Simulation summary

[r2SCAN with independent particles and HSE06's gap, at 589 nm] SnCaK₂O₄ in P2/m, gap: HSE06, wavelength: 589, thickness: 500: refractive index at 589 nm, if that lies below the direct gap = 1.83, birefringence at 589 nm, if that lies below the direct gap = 0.060
[r2SCAN with independent particles and HSE06's gap, at 589 nm] lithium aluminum sulfate in P4̄, gap: HSE06, wavelength: 589, thickness: 500: refractive index at 589 nm, if that lies below the direct gap = 1.48, birefringence at 589 nm, if that lies below the direct gap = 0.010
[r2SCAN+rVV10 with independent particles and HSE06's gap, at 589 nm] vacancy-ordered double perovskite Rb2HfBr6 in Fm-3m, gap: HSE06, wavelength: 589, thickness: 500: refractive index at 589 nm, if that lies below the direct gap = 1.93, birefringence at 589 nm, if that lies below the direct gap = 0.000
[r2SCAN with independent particles and G0W0's gap, at 589 nm] FeSr₂H₆ in Fm3̄m, gap: G0W0, wavelength: 589, thickness: 500: refractive index at 589 nm, if that lies below the direct gap = 2.03, birefringence at 589 nm, if that lies below the direct gap = 0.000
[r2SCAN+U with independent particles and HSE06's gap, at 589 nm] Mo₂MnO₄ in R3̄m, gap: HSE06, wavelength: 589, thickness: 500: refractive index at 589 nm, if that lies below the direct gap = 2.34, birefringence at 589 nm, if that lies below the direct gap = 0.060
[r2SCAN+U with independent particles and HSE06's gap, at 589 nm] Ni₇O₈ in Fm3̄m, gap: HSE06, wavelength: 589, thickness: 500: refractive index at 589 nm, if that lies below the direct gap = 2.51, birefringence at 589 nm, if that lies below the direct gap = 0.001
[r2SCAN with independent particles and HSE06's gap, at 589 nm] chromium arsenate in I4₁md, gap: HSE06, wavelength: 589, thickness: 500: refractive index at 589 nm, if that lies below the direct gap = 2.19, birefringence at 589 nm, if that lies below the direct gap = 0.177
[r2SCAN+D4 with independent particles and HSE06's gap, at 589 nm] HfONH in Pnma, gap: HSE06, wavelength: 589, thickness: 500: refractive index at 589 nm, if that lies below the direct gap = 2.25, birefringence at 589 nm, if that lies below the direct gap = 0.077
[r2SCAN+rVV10 with independent particles and HSE06's gap, at 589 nm] ordered AuI₀.₅Br₀.₅ in Cmme, gap: HSE06, wavelength: 589, thickness: 500: refractive index at 589 nm, if that lies below the direct gap = 2.73, birefringence at 589 nm, if that lies below the direct gap = 0.066
[r2SCAN with independent particles and G0W0's gap, at 589 nm] TiP2S6 in Fdd2, gap: G0W0, wavelength: 589, thickness: 500: refractive index at 589 nm, if that lies below the direct gap = 2.61, birefringence at 589 nm, if that lies below the direct gap = 0.420
[r2SCAN with independent particles and HSE06's gap, at 589 nm] lithium metaborate in Pna2₁, gap: HSE06, wavelength: 589, thickness: 500: refractive index at 589 nm, if that lies below the direct gap = 1.65, birefringence at 589 nm, if that lies below the direct gap = 0.004
[r2SCAN+rVV10 with independent particles and G0W0's gap, at 589 nm] barium selenide in Cmcm, gap: G0W0, wavelength: 589, thickness: 500: refractive index at 589 nm, if that lies below the direct gap = 2.35, birefringence at 589 nm, if that lies below the direct gap = 0.050
[r2SCAN+rVV10 with independent particles and HSE06's gap, at 589 nm] NbAg₃Se₄ in P4̄3m, gap: HSE06, wavelength: 589, thickness: 500: refractive index at 589 nm, if that lies below the direct gap = 2.77, birefringence at 589 nm, if that lies below the direct gap = 0.000